With r2SCAN+U, we obtain for manganese(II) antimonate (MnSb2O6) in P321 a Bader partial charge averaged over Mn sites of 1.61 e, a Bader partial charge averaged over Sb sites of 3.07 e and a Bader partial charge averaged over O sites of -1.29 e. Calculations on Na2ZnSn3 in Cm with r2SCAN yield a Bader partial charge averaged over Na sites of 0.83 e, a Bader partial charge averaged over Zn sites of -0.12 e and a Bader partial charge averaged over Sn sites of -0.51 e. Calculations on Pd2CuSn in Fm-3m with r2SCAN yield a Bader partial charge averaged over Pd sites of -0.48 e, a Bader partial charge averaged over Cu sites of 0.22 e and a Bader partial charge averaged over Sn sites of 0.73 e. Calculations on MnAuInTe3 in Cmcm with r2SCAN+rVV10 yield a Bader partial charge averaged over Mn sites of 0.94 e, a Bader partial charge averaged over Au sites of -0.38 e, a Bader partial charge averaged over In sites of 0.77 e and a Bader partial charge averaged over Te sites of -0.44 e. Calculations on NiZr4S8 in C2/m with r2SCAN yield a Bader partial charge averaged over Ni sites of 0.67 e, a Bader partial charge averaged over Zr sites of 2.09 e and a Bader partial charge averaged over S sites of -1.13 e. With r2SCAN, we obtain for La2Ru2In in Immm a Bader partial charge averaged over La sites of 1.29 e, a Bader partial charge averaged over Ru sites of -1.16 e and a Bader partial charge averaged over In sites of -0.27 e. With r2SCAN+rVV10, we obtain for HgSn3SbAs in P21/m a Bader partial charge averaged over Hg sites of -0.34 e, a Bader partial charge averaged over Sn sites of 0.41 e, a Bader partial charge averaged over Sb sites of -0.14 e and a Bader partial charge averaged over As sites of -0.77 e. Calculations on Ag5Al4 in P-1 with r2SCAN yield a Bader partial charge averaged over Ag sites of -0.57 e and a Bader partial charge averaged over Al sites of 0.71 e. With r2SCAN+rVV10, we obtain for K8HI4Cl3 in R-3m a Bader partial charge averaged over K sites of 0.83 e, a Bader partial charge averaged over H sites of -0.80 e, a Bader partial charge averaged over I sites of -0.81 e and a Bader partial charge averaged over Cl sites of -0.86 e. Calculations on BaScGe in P4/nmm with r2SCAN yield a Bader partial charge averaged over Ba sites of 0.99 e, a Bader partial charge averaged over Sc sites of 1.38 e and a Bader partial charge averaged over Ge sites of -2.37 e. Calculations on Sr4ScIn5 in P4/mmm with r2SCAN yield a Bader partial charge averaged over Sr sites of 1.27 e, a Bader partial charge averaged over Sc sites of 1.37 e and a Bader partial charge averaged over In sites of -1.29 e. Calculations on SrPtSnSi2 in I4mm with r2SCAN yield a Bader partial charge averaged over Sr sites of 1.40 e, a Bader partial charge averaged over Pt sites of -1.68 e, a Bader partial charge averaged over Sn sites of -0.15 e and a Bader partial charge averaged over Si sites of 0.21 e.